First-principles data

cubic NiAl (Pm-3m), free-standing 1.82 nm thick (110) film, 9 atomic layers thick, top surface covered by an ordered hydrogen overlayer at 8.6 atoms nm⁻², T = 300 K, current ∥ [001], from atomic-sphere projections
functional: DFT (r2SCAN)
ballistic conductance projected onto the H adsorbate, normalized to the total: 0.2 %
ballistic conductance projected onto layer 1 from the top (Al + Ni), normalized to the total: 7.2 %
ballistic conductance projected onto layer 2 from the top (Al + Ni), normalized to the total: 9.4 %
ballistic conductance projected onto layer 3 from the top (Al + Ni), normalized to the total: 11.8 %
ballistic conductance projected onto layer 4 from the top (Al + Ni), normalized to the total: 10.8 %
ballistic conductance projected onto layer 5 from the top (Al + Ni), normalized to the total: 10.8 %

cubic Rh (Fm-3m), free-standing 1.33 nm thick (100) film, 7 ML, T = 300 K, I ∥ [011], atomic-sphere projection
functional: DFT (r2SCAN)
fraction of the ballistic conductance carried by layer 1 from the top: 16.2 %
fraction of the ballistic conductance carried by layer 2 from the top: 13.9 %
fraction of the ballistic conductance carried by layer 3 from the top: 12.7 %
fraction of the ballistic conductance carried by layer 4 from the top: 14.5 %

cubic CoSi (P2₁3), free-standing 1.27 nm thick (111) film, asymmetric slab of 20 atomic layers, Co-terminated top surface cut 0.71 Å above the next Si layer, T = 300 K, transport along [10-1], projected onto atomic spheres
functional: DFT (r2SCAN)
remark: magnetic here, unlike the bulk, perhaps spuriously; functionals differ widely on its moments
fraction of the ballistic conductance carried by layer 13 from the top (Co): 4.0 %
fraction of the ballistic conductance carried by layer 14 from the top (Si): 1.0 %
fraction of the ballistic conductance carried by layer 15 from the top (Co): 13.9 %
fraction of the ballistic conductance carried by layer 16 from the top (Si): 0.8 %
fraction of the ballistic conductance carried by layer 17 from the top (Co): 3.6 %
fraction of the ballistic conductance carried by layer 18 from the top (Si): 2.1 %

orthorhombic TiSi₂ (Fddd), free-standing 1.24 nm thick (111) film, a < b < c setting, 20 atomic planes, top and bottom Si-terminated and cleaved 0.28 Å above the next Si plane, at 300 K, [1-10] transport direction, site-projected in atomic spheres
functional: DFT (r2SCAN)
remark: partly reconstructed from the ideal cut
fraction of the ballistic conductance carried by layer 1 from the top (Si): 2.4 %
fraction of the ballistic conductance carried by layer 2 from the top (Si): 3.0 %
fraction of the ballistic conductance carried by layer 3 from the top (Si): 2.2 %
fraction of the ballistic conductance carried by layer 4 from the top (Ti): 13.7 %
fraction of the ballistic conductance carried by layer 5 from the top (Ti): 13.2 %
fraction of the ballistic conductance carried by layer 6 from the top (Si): 1.2 %

cubic CoAl (Pm-3m), free-standing 1.8 nm thick (110) film, 9 ML, T = 300 K, I ∥ [001], atomic-sphere projection
functional: DFT-PBEsol
ballistic conductance projected onto layer 1 from the top (Al + Co), normalized to the total: 20.8 %
ballistic conductance projected onto layer 2 from the top (Al + Co), normalized to the total: 10.4 %
ballistic conductance projected onto layer 3 from the top (Al + Co), normalized to the total: 8.0 %
ballistic conductance projected onto layer 4 from the top (Al + Co), normalized to the total: 7.1 %
ballistic conductance projected onto layer 5 from the top (Al + Co), normalized to the total: 7.4 %

cubic Cu (Fm-3m), free-standing 0.76 nm thick (110) film, 6 atomic layers thick, top surface covered by an ordered oxygen overlayer at 5.5 atoms nm⁻², T = 300 K, current ∥ [1-10], from atomic-sphere projections
functional: DFT (r2SCAN)
fraction of the ballistic conductance carried by layer 6 from the top: 15.1 %

cubic NiSi₂ (Fm-3m), free-standing 1.02 nm diameter [110] nanowire, longitudinal transport at 300 K, one 24-atom Ni₈Si₁₆ unit per period, from projections onto atom-centered spheres
functional: DFT (r2SCAN)
proportion of the total ballistic conductance G_bal on atoms with reduced coordination: 89.0 %